When YScN2 (Pmmn) (-0.75% biaxial strain in the (001) plane) is calculated with PET-OMat-S+D3(BJ) (machine-learned potential), the V/N is 12.7 A^3/atom.
We ran r2SCAN+SOC on Li2Ga (Cmcm) (+2% uniaxial strain along [010]) and found that its electronic density of states near the Fermi level (within about 0.2 eV) is 0.219 states/eV per atom, its strain-induced change in total energy is 0.982 meV/atom and its uniaxial stress σ (positive in tension) is 0.930 GPa.